compound	space group	functional	heat of formation [eV/atom]	experiment
ZnAlAsSe	Pmm2	r2SCAN+rVV10	-0.68	-
SmCo9Si2	I4_1/amd	r2SCAN	-0.21	-
FeIn7V8O28	C2	r2SCAN+U	-2.18	-
CaPt	Cmcm	r2SCAN	-0.94	-
Ta7Nb8PtC16	P-1	r2SCAN	-0.51	-
Ta2Te3	C2/m	rev-vdW-DF2	-0.33	-
ZrNi4Au	F-43m	r2SCAN	-0.43	-
1T-TiTe2	-	r2SCAN+rVV10	-0.83	formation enthalpy -50.9 kcal/mol
ZrNiIr	Imma	r2SCAN	-0.67	-
Co2(HPO2S)(HPO3)·2H2O	Pca2_1	r2SCAN+rVV10	-1.25	-
Bi4Te3S3	R3m	rev-vdW-DF2	-0.32	-
La16VSi11	P-4	r2SCAN	-0.64	-
C11b NbSi2	I4/mmm	r2SCAN	-0.42	NbSi2 (P6222): formation enthalpy -138.2 kJ/mol
Au3TiTe4	P-43m	r2SCAN+rVV10	-0.30	-
Y2ReC2	Pnma	r2SCAN	-0.55	-
CaSc2Rh3	P4/mmm	r2SCAN	-0.85	-
Hf3ZnC2	P63/mmc	r2SCAN+rVV10	-0.81	-
La7InNb24O72	P1	r2SCAN	-3.05	-
Zr2Ti3Ge4	Pnma	r2SCAN	-0.89	-
Fe4Al3	I4/mmm	r2SCAN	-0.20	-
Pd6Au2Al	P42/mnm	r2SCAN	-0.32	-
Pd4Ge	P-1	r2SCAN	-0.34	-
cubic pyrochlore Pb2Ta2O7	-	r2SCAN+rVV10	-2.50	-
La12Ag3CuGe4S28	P3	r2SCANh	-1.83	-
Bi3ScO6	R-3	r2SCAN	-1.81	-
Cd3SeS2	Fdd2	r2SCAN+rVV10	-0.76	-
ZrTiN2	P4/mmm	r2SCAN	-1.86	-
NbW3	Fm-3m	r2SCAN	-0.06	-
BePt17O36	P-3m1	optB86b-vdW	-0.61	-
Cu2ZnSiTe2S2	C2	r2SCAN+rVV10	-0.40	-
CuGa2AsSe2	Cm	r2SCAN	-0.51	-
Rb2SiSb2	Ibam	r2SCAN	-0.42	-